Computed values

chalcopyrite AgAlTe2, carriers: electrons by a thermal average over PBEsol's bands (fitted to HSE06's, with spin-orbit coupling) => electrons' conductivity mass on HSE06's bands 0.152 mₑ
ScAlCO (P6_3mc, hexagonal) by a thermal average over PBEsol's bands (fitted to HSE06's) => electrons' conductivity mass on HSE06's bands 0.600 mₑ
delafossite CuAlO2 (R-3m) by a thermal average over PBEsol's bands (fitted to HSE06's) => electrons' conductivity mass on HSE06's bands 0.709 mₑ
Cd2SiS4 (I-4), carriers: both by a thermal average over PBEsol's bands (fitted to HSE06's) => electrons' conductivity mass on HSE06's bands 0.277 mₑ
O3-NaScO2 by a thermal average over PBEsol's bands (fitted to HSE06's) => electrons' conductivity mass on HSE06's bands 1.105 mₑ
MgAl2GeN4 (I-42m) by a thermal average over PBEsol's bands (fitted to HSE06's, with spin-orbit coupling) => electrons' conductivity mass on HSE06's bands 0.398 mₑ
RaHo2PdO5 (P4/mbm, tetragonal) by a thermal average over PBEsol's bands (fitted to HSE06's) => electrons' conductivity mass on HSE06's bands 2.948 mₑ
YGaN2 (Pmc2_1, orthorhombic) by a thermal average over PBEsol's bands (fitted to HSE06's) => electrons' conductivity mass on HSE06's bands 0.262 mₑ
Ga4As3P (P-43m, cubic) by a thermal average over PBEsol's bands (fitted to HSE06's) => electrons' conductivity mass on HSE06's bands 0.086 mₑ
ZnCN2 (I-42d, tetragonal) by a thermal average over PBEsol's bands (fitted to HSE06's) => electrons' conductivity mass on HSE06's bands 0.795 mₑ
Ag2Cu2TiS4 (I-42m, tetragonal), carriers: both by a thermal average over PBEsol's bands (fitted to HSE06's) => electrons' conductivity mass on HSE06's bands 0.491 mₑ
Sr2La2O5 (Cmce) by a thermal average over PBEsol's bands (fitted to HSE06's) => electrons' conductivity mass on HSE06's bands 1.154 mₑ
PtS2 (R-3m, rhombohedral), carriers: electrons by a thermal average over PBEsol's bands (fitted to HSE06's, with spin-orbit coupling) => electrons' conductivity mass on HSE06's bands 0.525 mₑ
Li2CaSiO4 (I-42m) by a thermal average over PBEsol's bands (fitted to HSE06's) => electrons' conductivity mass on HSE06's bands 0.508 mₑ
TlErS2 (R-3m, rhombohedral) by a thermal average over PBEsol's bands (fitted to HSE06's) => electrons' conductivity mass on HSE06's bands 0.837 mₑ
Zn4O3S (I-42m) by a thermal average over PBEsol's bands (fitted to HSE06's) => electrons' conductivity mass on HSE06's bands 0.231 mₑ